Crystal	System	Method	Remark	Result
amorphous In-Ga-O with In:Ga = 1:5	In atom (with a share of the trapped electrons; neighbours O at 2.16, 2.19, 2.48 and 2.56 Å; nearest metal Ga at 2.61 Å; 1.82 Å from the defect) at an O vacancy holding one H (charge -1; as H on metal; the missing O was bonded to 3 Ga; nearest metals Ga at 1.6 Å, In at 1.8 Å, Ga at 2.1 Å, Ga at 3.1 Å and Ga at 3.4 Å)	r2SCAN meta-GGA	a learned potential made the glass; metals trap two of the electrons, and in HSE06 such forms are almost never as stable as charge +1	sphere-projected s population difference for the same atom (defective minus defect-free) 0.25
amorphous SiO2 with 4.1 OH/nm²	reaction Ru(chd)(CO)3 → Ru(chd)(CO)2* + CO (Ru(chd)(CO)3 = tricarbonyl(1,3-cyclohexadiene)ruthenium) at a full inhibitor layer of trimethoxy(propyl)silane (bound by Si(nPr)(OMe)3 + H* → SiC5H13O2* + CH4O; 2.8 per nm²), less one molecule per cell,, 10 Pa gas pressure, 1.45 nm² cell	transition-state theory on HSE06-D3(BJ)//r2SCAN+rVV10	not checked against measurements; an unconfirmed saddle; one patch of a glass that a learned potential made; the slab has a lower form; with estimated vibrations	activation energy for reaction out of the adsorbed state from the Arrhenius equation at 250 °C 1.71 eV; decadic logarithm of the rate coefficient in s⁻¹ for reaction out of the adsorbed state at 250 °C -3.9; lg(k_rev/s⁻¹), T = 250 °C 10.1; log10 of the reaction probability per impingement at T = 250 °C -15.7
the aqueous cleavage of the Si-O bond of Si(OSiH3)F2-OSiH3 (a cluster model of SiO2) by water (helped by ethylenediamine)	3 further explicit waters, etchant at 1 mol/L, associative path	PBE0-D3(BJ)/SMD//B3LYP-D4	this method missed its lab check	Gibbs energy of activation at 25 °C taken as the largest increase from the reactants or any preceding minimum 42.5 kJ mol⁻¹; log₁₀(k_TST/s⁻¹) per bond (25 °C, [etchant] = 1 M) 5.4
Si	substitutional Se dopant (SeSi), 1 × 10²⁰ cm⁻³ defects in the +1 charge state, 1 unpaired electron each, excluding scattering by free carriers	HSE06 (partly with r2SCAN force constants) + T-matrix and Boltzmann transport	the same calculation in r2SCAN missed its lab check on dopants that give free carriers; leaves out scattering by the defect's spin or reorientation; from a small supercell, whose images affect the defect strongly	average phonon-defect scattering rate at 1 THz due to the mass difference only 0.093 ns⁻¹; average phonon-defect scattering rate at 1.5 THz due to the mass difference only 0.57 ns⁻¹; average phonon-defect scattering rate at 2 THz due to the mass difference only 2.5 ns⁻¹; average phonon-defect scattering rate at 3 THz due to the mass difference only 57 ns⁻¹; average phonon-defect scattering rate at 4 THz due to the mass difference only 87 ns⁻¹; average phonon-defect scattering rate at 6 THz due to the mass difference only 43 ns⁻¹